## CoCu₄Ti₇ (Cmm2), constrained to the CoCu₄Al₇ lattice
r²SCAN results
density of states within about 0.4 eV of the Fermi level: 1.126 states/eV per atom

## Ni3P-type GeTa₃, -1.5% biaxial strain parallel to (001)
BEEF-vdW results
density of states within about 0.4 eV of the Fermi level: 0.646 states/eV per atom